Relaxed structures from a DFT study of the gas-phase protolysis RuCl4 + (CH3)2NNH2 → Ru(CH3N(CH3)NH)Cl3 + HCl

They can include metastable forms and fragments. Learned potentials proposed many of the starting structures.

A free molecule (2 C, 3 Cl, 7 H, 2 N and 1 Ru atoms, singlet), relaxed in ωB97X-D3(BJ):
15
pbc="F F F"
Ru 0.078 1.612 -0.791
C -0.754 -0.452 1.441
H -1.492 0.339 1.599
H 0.046 -0.353 2.186
H -1.233 -1.441 1.525
N -0.168 -0.303 0.103
C 0.743 -1.393 -0.256
H 1.136 -1.229 -1.266
H 0.215 -2.359 -0.196
H 1.589 -1.387 0.443
N -1.079 0.107 -0.861
H -0.979 -0.443 -1.718
Cl 2.221 1.274 -1.228
Cl -0.165 3.383 -2.131
Cl -0.158 2.645 1.15

A free molecule (2 C, 3 Cl, 7 H, 2 N and 1 Ru atoms, triplet), relaxed in ωB97X-D3(BJ):
15
pbc="F F F"
Ru -1.664 -0.296 0.673
C 1.409 -0.823 -0.007
H 2.063 -0.765 -0.892
H 1.968 -0.506 0.883
H 1.046 -1.844 0.145
N 0.27 0.092 -0.182
C 0.703 1.485 -0.386
H 1.14 1.862 0.547
H -0.163 2.096 -0.654
H 1.451 1.507 -1.194
N -0.761 -0.283 -1.016
H -0.616 -1.23 -1.368
Cl -1.156 -2.478 1.034
Cl -3.817 -0.684 1.12
Cl -1.873 1.868 1.297

The reactants' complex (2 C, 4 Cl, 8 H, 2 N and 1 Ru atoms, singlet), relaxed in ωB97X-D3(BJ):
17
pbc="F F F"
Ru -1.269 -0.397 1.253
Cl -0.82 1.542 2.167
Cl -2.801 -0.933 2.808
Cl -2.737 -0.343 -0.372
Cl -0.041 -2.17 1.633
C 0.338 -0.862 -1.362
H -0.641 -0.992 -1.837
H 0.656 -1.811 -0.919
H 1.068 -0.522 -2.112
N 0.236 0.158 -0.295
C 1.582 0.354 0.286
H 2.276 0.657 -0.512
H 1.539 1.137 1.051
H 1.912 -0.584 0.746
N -0.089 1.4 -0.966
H -0.184 2.094 -0.229
H -1.026 1.273 -1.341
